crystal, system, theory, remark, result
polar orthorhombic ZrO2 (space group 29) with cation-site Yb at 6.25% and compensating O vacancies on 1.56% of the O sublattice, "fully relaxed, single Zr30Yb2O63 SQS", HSE, -, "average clamped static dielectric constant 24.8; static dielectric tensor component ε_11 at fixed strain, with 1 along the long axis a 20.8; clamped static relative permittivity along b 26.1; clamped static relative permittivity along the polar axis c 27.5"
8-formula-unit anatase TiO2 cell containing 2 Ca_Ti and 2 oxygen vacancies (V_O), "lowest-energy arrangement identified, zero stress, space group P-1, ideal anatase setting with a ≤ b, monodomain, clamped (constant-strain) response at 0 K", DFT-LDA, the same calculation in r2SCAN+rVV10 missed its lab check; the anatase cell is probably only metastable; the anatase cell is partly reconstructed, directionally averaged static relative permittivity ε_r 13.1; zero-frequency relative permittivity along a 12.8; static dielectric constant along b 11.1; ε_c(0) 15.4
polar orthorhombic ZrO2 (space group 29) with cation-site Be at 3.12% and compensating O vacancies on 1.56% of the O sublattice, "(111) film, -2% epitaxial strain, one Zr31BeO63 SQS supercell", GGA-PBEsol, not checked against measurements, "average clamped static dielectric constant 24.9; out-of-plane static dielectric constant at fixed strain 26.9; tr(ε_∞)/3 5.44; static dielectric tensor component ε_11 at fixed strain, with 1 along the long axis a 21.4; clamped static relative permittivity along b 26.5; clamped static relative permittivity along the polar axis c 26.9"
polar orthorhombic HfO2 (space group 29) with cation-site Dy at 12.5% and compensating O vacancies on 3.12% of the O sublattice, "fully relaxed, single Hf28Dy4O62 SQS", GGA-PBEsol, -, "average clamped static dielectric constant 23.6; static dielectric tensor component ε_11 at fixed strain, with 1 along the long axis a 20.4; clamped static relative permittivity along b 23.9; clamped static relative permittivity along the polar axis c 26.4"
m-phase ZrO2 (P21/c) containing silicon at 6.25% and tin at 6.25% of all cations, "fully relaxed, single Zr28Si2Sn2O64 SQS", r2SCAN+rVV10, the monoclinic phase is strongly distorted; a more distorted form of the stress-free monoclinic phase is lower, average clamped static dielectric constant 19.1; lowest principal static dielectric constant at constant strain 15.9; middle principal static relative permittivity at fixed strain 19.3; maximum principal value of the clamped static dielectric tensor (constant strain) 22.2
"Er-doped m-Hf0.5Zr0.5O2 (P21/c), 12.5 cat% Er, with 3.12% compensating O vacancies", "fully relaxed, single Hf14Zr14Er4O62 SQS", HSE, -, average clamped static dielectric constant 17.8; lowest principal static dielectric constant at constant strain 15.6; middle principal static relative permittivity at fixed strain 18.1; maximum principal value of the clamped static dielectric tensor (constant strain) 19.7
monoclinic Hf0.5Zr0.5O2 (P21/c) with uncompensated O vacancies on 1.56% of O sites, "epitaxial constraint: polar phase (001), biaxial strain 0%, orientation of lowest energy for this phase, 1 SQS, Hf16Zr16O63", GGA-PBEsol, not checked against measurements, "average clamped static dielectric constant 19.4; ε_⊥ at constant strain (long axis ∥ film normal, twofold axis in the film plane) 16.0; tr(ε_∞)/3 5.36; lowest principal static dielectric constant at constant strain 15.7; middle principal static relative permittivity at fixed strain 20.7; maximum principal value of the clamped static dielectric tensor (constant strain) 21.9"
P21/c Hf0.5Zr0.5O2, "epitaxial constraint: polar phase (101), biaxial strain -2%, orientation of lowest energy for this phase, 1 SQS, Hf16Zr16O64", r2SCAN+rVV10, not checked against measurements; the monoclinic phase is strongly distorted, "average clamped static dielectric constant 28.8; static permittivity normal to the film (at fixed strain, with its long axis at about 45° to the film's normal, its twofold axis in the film's plane and the normal within its acute angle) 23.1; tr(ε_∞)/3 4.71; lowest principal static dielectric constant at constant strain 16.4; middle principal static relative permittivity at fixed strain 23.8; maximum principal value of the clamped static dielectric tensor (constant strain) 46.1"
monoclinic Hf0.25Zr0.75O2 (P21/c) with uncompensated O vacancies on 1.56% of O sites, "fully relaxed, single Zr24Hf8O63 SQS", GGA-PBEsol, not checked against measurements, average clamped static dielectric constant 20.0; tr(ε_∞)/3 5.43; lowest principal static dielectric constant at constant strain 16.3; middle principal static relative permittivity at fixed strain 20.8; maximum principal value of the clamped static dielectric tensor (constant strain) 23.0
monoclinic P21/c phase of HfO2 with 50% of its cations replaced by Zr plane by plane in adjacent cation planes normal to a of the polar phase, "supercell of Hf16Zr16O64, σ_ij = 0 for all components", HSE, -, average clamped static dielectric constant 18.1; lowest principal static dielectric constant at constant strain 15.2; middle principal static relative permittivity at fixed strain 18.6; maximum principal value of the clamped static dielectric tensor (constant strain) 20.4
perovskite-type BaSnO3, "(111) film at 0% biaxial strain, space group Pm-3m, pseudocubic axes a ≤ b ≤ c, single domain at 0 K and fixed strain", r2SCAN+rVV10 with PBEsol's Born charges and ε∞, not checked against measurements, directionally averaged static relative permittivity ε_r 18.3; static k value in the film thickness direction 18.4; zero-frequency relative permittivity along a 18.3; static dielectric constant along b 18.3; ε_c(0) 18.3
B-doped anatase TiO2 with 1 B on the Ti sublattice and 1 H at interstitial sites per 8 f.u., "most stable ordering identified (P1), optimized at zero stress, undistorted anatase axes labeled so that a ≤ b, single-domain state at 0 K and fixed strain", DFT-LDA, "the same calculation in r2SCAN+rVV10 missed its lab check; the cell is polar, so this may be a frozen ferroelectric's response", directionally averaged static relative permittivity ε_r 35.5; zero-frequency relative permittivity along a 41.8; static dielectric constant along b 44.5; ε_c(0) 20.3
t-phase Hf0.5Zr0.5O2 (space group P42/nmc) with 12.5 cation% Ga and 12.5 cation% Ta, "fully relaxed, single Hf12Zr12Ga4Ta4O64 SQS", GGA-PBEsol, "the same calculation in r2SCAN+rVV10 missed its lab check; the tetragonal cell is distorted, and is tetragonal only on average; the cell is held, and may deform if free; linear only in small fields", average clamped static dielectric constant 44.2; lowest principal static dielectric constant at constant strain 18.9; middle principal static relative permittivity at fixed strain 41.7; maximum principal value of the clamped static dielectric tensor (constant strain) 72.0
charge-compensated Gd-doped tetragonal ZrO2 (P42/nmc) with Gd on 18.8% of cation sites and vacancies on 4.69% of O sites, "fully relaxed, single Zr26Gd6O61 SQS", r²SCAN, "the same calculation in r2SCAN+rVV10 missed its lab check; the tetragonal cell is distorted, and is tetragonal only on average; nearer to cubic than to tetragonal", average clamped static dielectric constant 34.9; lowest principal static dielectric constant at constant strain 30.7; middle principal static relative permittivity at fixed strain 36.0; maximum principal value of the clamped static dielectric tensor (constant strain) 37.9
polar orthorhombic HfO2 (No. 29) with 6.25% of the anions replaced by N and 3.12% of the O sites vacant to balance charge, "supercell of Hf32O58N4, σ_ij = 0 for all components", r²SCAN, -, "average clamped static dielectric constant 24.5; static dielectric tensor component ε_11 at fixed strain, with 1 along the long axis a 20.4; clamped static relative permittivity along b 25.4; clamped static relative permittivity along the polar axis c 27.6"
polar orthorhombic (Pca21) ZrO2 with Sn on 6.25% of the cation sites, "stress-free, one quasi-random Zr30Sn2O64 cell", r2SCAN+rVV10, -, "average clamped static dielectric constant 25.0; static dielectric tensor component ε_11 at fixed strain, with 1 along the long axis a 20.9; clamped static relative permittivity along b 26.4; clamped static relative permittivity along the polar axis c 27.6"
charge-compensated Gd-doped tetragonal HfO2 (P42/nmc) with Gd on 6.25% of cation sites and vacancies on 1.56% of O sites, "epitaxial constraint: polar phase (111), biaxial strain -3%, orientation of lowest energy for this phase, 1 SQS, Hf30Gd2O63", DFT-LDA, "the same calculation in r2SCAN+rVV10 missed its lab check; the tetragonal cell is distorted, and is tetragonal only on average", "average clamped static dielectric constant 23.7; static permittivity normal to the film at fixed strain, with its fourfold axis at about 55° to the film's normal 25.4; lowest principal static dielectric constant at constant strain 16.8; middle principal static relative permittivity at fixed strain 25.0; maximum principal value of the clamped static dielectric tensor (constant strain) 29.3"
tetragonal (P42/nmc) HfO2 with Gd on 6.25% of the cation sites and Ta on 6.25% of the cation sites, "stress-free, one quasi-random Hf28Gd2Ta2O64 cell", r²SCAN, "the same calculation in r2SCAN+rVV10 missed its lab check; the tetragonal cell is distorted, and is tetragonal only on average; functionals disagree widely", average clamped static dielectric constant 59.7; lowest principal static dielectric constant at constant strain 20.2; middle principal static relative permittivity at fixed strain 54.6; maximum principal value of the clamped static dielectric tensor (constant strain) 104.3
polar orthorhombic (Pca21) ZrO2 with Ca on 3.12% of the cation sites and compensating vacancies on 1.56% of the O sites, "(111) film at +2% biaxial strain, one quasi-random Zr31CaO63 cell", r2SCAN+rVV10, not checked against measurements, "average clamped static dielectric constant 28.2; out-of-plane static dielectric constant at fixed strain 28.1; tr(ε_∞)/3 4.97; static dielectric tensor component ε_11 at fixed strain, with 1 along the long axis a 22.5; clamped static relative permittivity along b 29.5; clamped static relative permittivity along the polar axis c 32.5"
Ce-doped tetragonal ZrO2 (P42/nmc) with 6.25% of the cation sites substituted, "epitaxial constraint: polar phase (001), biaxial strain 0%, orientation of lowest energy for this phase, 1 SQS, Zr30Ce2O64", r²SCAN, the same calculation in r2SCAN+rVV10 missed its lab check, average clamped static dielectric constant 59.5; clamped out-of-plane static dielectric constant with the c axis lying in the film plane 79.9; lowest principal static dielectric constant at constant strain 18.9; middle principal static relative permittivity at fixed strain 79.4; maximum principal value of the clamped static dielectric tensor (constant strain) 80.0
tetragonal (P42/nmc) ZrO2 with Cd on 9.38% of the cation sites and compensating vacancies on 4.69% of the O sites, "stress-free, one quasi-random Zr29Cd3O61 cell", r²SCAN, "the same calculation in r2SCAN+rVV10 missed its lab check; the tetragonal cell is distorted, and is tetragonal only on average", average clamped static dielectric constant 33.5; lowest principal static dielectric constant at constant strain 27.0; middle principal static relative permittivity at fixed strain 34.9; maximum principal value of the clamped static dielectric tensor (constant strain) 38.6
monoclinic P21/c HfO2 with 12.5% of the cation sites substituted by W and 6.25% left vacant for charge compensation, "fully relaxed, single Hf26W4O64 SQS", HSE, -, average clamped static dielectric constant 17.7; lowest principal static dielectric constant at constant strain 15.2; middle principal static relative permittivity at fixed strain 18.6; maximum principal value of the clamped static dielectric tensor (constant strain) 19.3
ZrO2 (Pca2₁) doped with Te at 6.25% of the cation sublattice, "fully relaxed, single Zr30Te2O64 SQS", r²SCAN, -, "average clamped static dielectric constant 26.5; static dielectric tensor component ε_11 at fixed strain, with 1 along the long axis a 23.6; clamped static relative permittivity along b 28.8; clamped static relative permittivity along the polar axis c 27.0"
charge-compensated La-doped tetragonal ZrO2 (P42/nmc) with La on 18.8% of cation sites and vacancies on 4.69% of O sites, "fully relaxed, single Zr26La6O61 SQS", HSE, "the same calculation in r2SCAN+rVV10 missed its lab check; the tetragonal cell is distorted, and is tetragonal only on average; nearer to cubic than to tetragonal", average clamped static dielectric constant 30.6; lowest principal static dielectric constant at constant strain 27.1; middle principal static relative permittivity at fixed strain 29.4; maximum principal value of the clamped static dielectric tensor (constant strain) 35.5